- (100) La3Mn2N5 surface (space group #71), thickness t = 3.6 Å: HSE06 (remark: not the ground state) highest spin magnetic moment among all atomic sites 3.450 μB
- Ti6IrCo (space group #139): PBEsol net magnetic moment μ 0.08 μB/atom
- Rh5PtAl6 (space group #65), neutral missing aluminum atom (next to 6 Al, 1 Pt and 7 Rh), vs. pure elements, 36 atoms/cell: SG4 (remark: doubtful: it includes the strain energy of another functional's geometry) defect formation energy 2.57 eV
- Sr3AuIn3Ge2 (space group P-62m): PBEsol (remark: without LO-TO splitting) highest phonon wavenumber at q = 0 (without LO–TO splitting) 154 cm^-1
- GaAl6As7 (space group #119), neutral missing arsenic atom (site 2 of 4), vs. pure elements, 28 atoms/cell: HSE06 (remark: doubtful: it includes the strain energy of another functional's geometry) defect formation energy 4.23 eV
- ZrNi2Si2 (space group #139), iridium replacing nickel, 1 out of 10: BEEF-vdW (remark: doubtful: it includes the strain energy of another functional's geometry) energy of substitution -0.09 eV
- Cd4Te2SSe (space group #8): PET-OMat-S (machine-learned potential) polycrystalline shear wave velocity 1.648 km/s, elastic-constant Debye temperature TD 173.6 K
- (100) Pb2SeTe surface (space group #31), thickness t = 9.1 Å: r²SCAN electron affinity (EA) 3.68 eV
- Ca4MgAu (space group #216), lithium replacing magnesium, 1 out of 4: r²SCAN energy of substitution 0.20 eV
- (100) HgC4N2H4Br2 surface (space group #12), thickness t = 11.9 Å: MS2 (remark: doubtful: it includes the strain energy of another functional's geometry) surface energy 0.05 J/m^2
- Sr2Pd4Zn3In (space group P-4m2), neutral Sr vacancy, 30-atom cell: PBEsol N(E) within ~0.4 eV of EF 0.361 states/eV per atom
- BaSrCuSi2O7 (space group #4): r²SCAN bulk modulus K 94 GPa